Formula	System	Theory	Remark	Bader charge on the reacting Cu atom in the transition state [e]	Bader charge on the reacting C atom in the transition state [e]	Bader charge on the reacting H atom in the transition state [e]
clean (111) facet of Cu	reaction HfCp(NMe2)3 → C11H22HfN3* + H* (by C-H scission; HfCp(NMe2)3 = (cyclopentadienyl)tris(dimethylamido)hafnium) at a full inhibitor layer of methanesulfonic acid (bound by MeSO3H → CH3SO3* + ½ H2; 5.4 per nm²), less one molecule per cell,, surface cell area 1.48 nm²	r2SCAN+rVV10	an unconfirmed saddle; the inhibitors move aside, over an unknown barrier; the reference layer relaxed to a lower form	0.08	0.50	-0.15